First-principles data

r²SCAN+rVV10 predicts that BaIn2Te4 (I-4, #82) has a Fröhlich coupling constant for electrons of 0.76, an electron Fröhlich polaron binding energy E_pol of 13.2 meV, a Fröhlich polaron coupling constant α_h of valence-band holes of 1.36, a large hole polaron binding energy of 24.0 meV, an ε_static (polaron model input) of 11.2 and a ⟨ħω_LO⟩ of 17 meV.
r²SCAN gives Sr5Au4 (P21/c, #14) a formation energy from the elements of -0.8 eV per atom.
r²SCAN with independent particles and G0W0's gap, at 589 nm gives MgCdGeSe4 (Pnma) (gap: G0W0, wavelength: 589, thickness: 500) a refractive index at 589 nm (for photon energies below the direct gap) of 2.72 and a birefringence Δn at 589 nm for a photon energy below the direct gap of 0.168.
r²SCAN gives Li2CaNH (P3m1, #156) a formation energy from the elements of -0.6 eV per atom.
r²SCAN gives HgAlF4 (P-1) a formation energy from the elements of -3.0 eV per atom.
PBE predicts that MnRuP (P-62m) has a D_calc of 7.84 g cm⁻³, an energy relative to competing phases of 15 meV/atom, a cohesive energy of 5.20 eV per atom and a N(E_F) of 0.61 per eV per atom.
r²SCAN gives RbGeF3 (R3m, #160) a volume per atom of 24 Å^3/atom.
rev-vdW-DF2 predicts that InGeTe3 (R-3) has a magnetic moment per atom of 0.0 μB per atom.